## extra Cl atom on the Se side of free-standing Janus monolayer MoSSe in the 2H phase
rev-vdW-DF2 results
favoured charge state q for EF in the middle of the gap: -1 e